Calculated properties

Cu6AuAl (P-6m2) by r2SCAN -> avg. Bader charge (Cu) -0.13 e, avg. Bader charge (Au) -0.58 e, avg. Bader charge (Al) 1.35 e
Nb6WPt (I4/mmm) by r2SCAN -> interband contribution to ε$_2$ at 0.5 eV 123, interband contribution to ε$_2$ at 0.75 eV 84, interband contribution to ε$_2$ at 1 eV 65, interband contribution to ε$_2$ at 1.25 eV 50, interband contribution to ε$_2$ at 1.5 eV 40, interband contribution to ε$_2$ at 2 eV 30
NbV$_2$Sn (P4/mmm) by r2SCAN -> reflectivity at 450 nm 54 %, reflectivity at 550 nm 57 %, reflectivity at 633 nm 59 %, reflectivity at 650 nm 60 %
BaAgNbSe$_4$ (P2$_1$/m) by r2SCAN+rVV10 -> Nb–Se nearest-neighbor distance 2.39 Å, Ag–Se nearest-neighbor distance 2.61 Å, Ba–Se nearest-neighbor distance 3.26 Å
Ag$_4$InGa$_2$ (P1) by r2SCAN -> Ag–Ga nearest-neighbor distance 2.63 Å, In–Ga nearest-neighbor distance 2.79 Å, Ag–In nearest-neighbor distance 2.83 Å
Y2Ge2O7 (P-1) by HSE06 -> calculated E$_g$ 5.40 eV
K$_2$MnSe$_2$S (P$\bar{1}$) by r2SCAN+rVV10 shifted to the HSE06 gap -> index of refraction at 51° to the b-axis for a wavelength of 589 nm 2.10, index of refraction at 589 nm along a principal axis tilted 13° from a 1.97, refractive index (589 nm, 39° from c) 3.26
Hf$_2$MoSn (P4/mmm) by r2SCAN -> interband ε$_2$ averaged over 800–2500 nm 26
Nd$_2$Pd$_3$Ge$_5$ (Ibam) by r2SCAN -> Nd-5d N(E$_F$) per eV per Nd atom 0.33, Pd-4d N(E$_F$) per eV per Pd atom 0.21, Ge-4s N(E$_F$) per eV per Ge atom 0.067, Ge-4p N(E$_F$) per eV per Ge atom 0.23
Sr(OH)$_2$·H$_2$O (Pmc2$_1$) by r2SCAN+rVV10 -> elastic constant C$_{11}$ 124 GPa, elastic constant C$_{12}$ 38.8 GPa, elastic constant C$_{13}$ 40.6 GPa, elastic constant C$_{22}$ 74.2 GPa, elastic constant C$_{23}$ 37.1 GPa, elastic constant C$_{33}$ 66.9 GPa
Sr$_2$Au$_2$Ge$_3$ (Cmcm) by r2SCAN -> n(Au 5d) per atom summed over filled states 9.7, gold 5d band centre (filled states only, Fermi level at zero) -4.65 eV, n(Ge 4s) per atom summed over filled states 1.6, germanium 4s band centre (filled states only, Fermi level at zero) -8.53 eV, n(Ge 4p) per atom summed over filled states 3.3, germanium 4p band centre (filled states only, Fermi level at zero) -2.78 eV
Cu$_3$P$_4$S$_3$I$_3$ (Pnma) by HSE06 -> calculated E$_g$^dir 2.50 eV, calculated band-gap energy (incl. SOC) 2.37 eV, calculated lowest direct energy gap with spin–orbit effects 2.37 eV